DFT results

Within G₀W₀@HSE06 with spin-orbit coupling, Al6MoHf [P4/mmm] is found to have an E_inv (G0W0, negative for inverted bands) of -2.44 eV and a class margin from G₀W₀ quasiparticle energies of 0.10 eV.
Within G₀W₀@HSE06 with spin-orbit coupling, Bi3Ga4As [P-43m] is found to have an E_inv (G0W0, negative for inverted bands) of -1.17 eV and a class margin from G₀W₀ quasiparticle energies of 1.17 eV.
Within G₀W₀@HSE06 with spin-orbit coupling, AlSb [F-43m] is found to have an E_inv (G0W0, negative for inverted bands) of 2.39 eV and a class margin from G₀W₀ quasiparticle energies of 2.39 eV.